DFT results

Compound; Space group; Functional; Volume per atom [Å^3/atom]
orthorhombic Al₂CoPt₂; No. 44; EAM (force field); 14.5
orthorhombic B₃In₂N₇Y₂; No. 44; PET-OMat-S (machine-learned potential); 11.4